Simulation summary

tetragonal CuIn<sub>4</sub>AlSe<sub>8</sub> (P-42m) (T = 600 K) was studied in r2SCAN+rVV10, where its κ<sub>L</sub> along a in a single 100 nm grain equals 1.1 W/(m·K), its lattice contribution to the thermal conductivity along b within one grain of size 100 nm equals 1.1 W/(m·K) and its lattice thermal conductivity along the c axis within a single 100 nm grain equals 0.81 W/(m·K). Nb2AlC MAX phase (P63/mmc) was studied in r2SCAN, where its dω/dP of the highest-frequency phonon equals 3.3 cm-1/GPa, its −d ln ω<sub>max</sub>/d ln V equals 0.96, its minimum Grüneisen coefficient of vibrational modes with wavenumbers of at least 50 cm-1 equals 0.96 and its B<sub>0</sub> equals 183 GPa. Experiment gives it a bulk modulus of 165 GPa (sound velocities). rhombohedral Sr<sub>2</sub>LaSbO<sub>6</sub> (R-3) was studied in r2SCAN, where its root mean square atomic displacement (O, ∥ c, 298 K) equals 0.123 angstrom and its root mean square atomic displacement (O, ⊥ c, 298 K) equals 0.107 angstrom. cubic Ba<sub>2</sub>FeNbO<sub>6</sub> (Fm-3m) was studied in r2SCAN+U, where its shortest Nb–O bond length equals 2.00 angstrom, its shortest Fe–O bond length equals 2.06 angstrom and its shortest Ba–O bond length equals 2.87 angstrom. Within r2SCAN, monoclinic Gd2O3 (C2/m) is found to have a percent change in lattice parameter a per 1% change in volume of 0.52, a percent change in lattice parameter b per 1% change in volume of 0.20 and a percent c-axis strain at 1% volumetric strain of 0.31. KPtIO6 (P312) (at 600 K) was studied in r2SCAN, where its κ<sub>L</sub> along a in a single 100 nm grain equals 4.3 W/(m·K), its lattice contribution to the thermal conductivity along b within one grain of size 100 nm equals 4.3 W/(m·K) and its lattice thermal conductivity along the c axis within a single 100 nm grain equals 0.47 W/(m·K). Within r2SCAN, orthorhombic K<sub>3</sub>WO(SH)S<sub>3</sub> (Pmn2<sub>1</sub>) is found to have a powder SHG coefficient of 1.93 pm/V, a maximum SHG coefficient d for parallel pump and harmonic polarizations of 3.48 pm/V and a Miller's ratio of 0.145 pm/V. Within r2SCAN+SOC, p-type carriers in monoclinic SbPO<sub>4</sub> (P2<sub>1</sub>/m) is found to have a Seebeck coefficient (1e+18 cm⁻³ doping, 900 K) of 738 uV/K, a Seebeck coefficient (1e+19 cm⁻³ doping, 900 K) of 540 uV/K, a Seebeck coefficient (1e+20 cm⁻³ doping, 900 K) of 344 uV/K and a Seebeck coefficient (1e+21 cm⁻³ doping, 900 K) of 170 uV/K.